DFT results

| crystal | symmetry | case | theory | remark | result |
|---|---|---|---|---|---|
| CoAl | Pm-3m, No. 221 | freestanding (111) thin film (t = 3.02 nm), 37 atomic layers, both faces Al-terminated, 300 K, current along [10-1], by projection on atomic spheres | DFT (PBEsol) | - | share of the ballistic conductance (layer 19 from the top, Al) 0.2 % |
| 2L α-In2Se3 (tetrahedral sides inward, AcBbA/BcCaB → AcBbA/CaAbC sliding) | - | under a vertical pressure of 1 GPa, sites lettered from the bottom, anions in capitals | rev-vdW-DF2 | not checked against measurements; a layer's own planes slip at some shifts, so it may keep its form only by symmetry; sensitive to the choice of valence shells | energy of a shear domain wall (Frenkel-Kontorova model) 0.771 eV/nm; energy of a tensile domain wall (Frenkel-Kontorova model) 1.393 eV/nm; width of a tensile domain wall (Frenkel-Kontorova model) 4.99 nm |
| 180°-twisted PtSe2 bilayer with AbC AcB stacking | - | at +2% biaxial strain, sites lettered from the bottom, anions in capitals | HSE06 on r2SCAN+rVV10 geometries | not checked against measurements | calculated band gap 1.05 eV |
| amorphous phase of In-Ga-Zn-O with 3:1:2 cation stoichiometry | - | Ga atom (bonded to 4 O; 2.89 Å from the defect) at an O vacancy (charge +2; the missing O was bonded to 1 In, 1 Ga and 2 Zn; nearest metals Zn at 2.3 Å, In at 2.7 Å, Zn at 2.7 Å, Ga at 2.9 Å and Ga at 3.3 Å) | HSE06 on r2SCAN geometries | such values missed their lab check; a learned potential made the glass | quadrupole coupling C_Q of ⁷¹Ga 19.8 MHz |
| diamond cubic Si | Fd-3m | interstitial Cl, charge +1, no free-carrier scattering, 1e20 defects/cm³ | HSE06 (partly with r2SCAN force constants) + T-matrix and Boltzmann transport | the same calculation in r2SCAN missed its lab check on dopants that give free carriers; from a small supercell, whose images affect the defect strongly; rough, as an atom is too loosely held to be harmonic | lattice thermal conductivity at 300 K (free paths limited by boundaries to 20 nm) 14.2 W/(m K); lattice thermal conductivity at 300 K (free paths limited by boundaries to 100 nm) 28.9 W/(m K); lattice thermal conductivity at 300 K (free paths limited by boundaries to 1000 nm) 50.5 W/(m K) |
| cyclo[CH(SiH2)CHCHCHCH] adsorbed on Si-terminated Mo3Si(110) | - | - | rev-vdW-DF2 | - | net Bader charge on the adsorbate -0.79 e; work function change on adsorption (one adsorbate per 1.35 nm²) -0.33 eV; highest harmonic wavenumber of the adsorbate 3111 cm-1 |
| a fault with a vector of about [0.44 -0.38 0.5], which began as the Al-rich antiphase boundary on (2 1 0) with displacement vector 1/2[1 -1 1] in CsCl-type RhAl | - | - | r2SCAN + Landauer transport | this method missed its lab check on pure metals' clean boundaries; it slid to another displacement vector as it relaxed | specific resistance 1.72 fΩ m²; mean electron reflection probability 42.9 %; Landauer conductance per area 0.2496 ×10¹⁵ S/m² |
| TS3 for Si–Ge bond cleavage in SiH3-GeH3 (SiGe cluster model) by aqueous OH⁻ | - | 3 further explicit waters, etchant at 1 mol/L, associative path; at this point: H transfer | ωB97M-V/SMD//B3LYP-D4 | - | intrinsic atomic orbital charge on the central Si 1.01 e; intrinsic atomic orbital charge on the leaving Ge -0.12 e |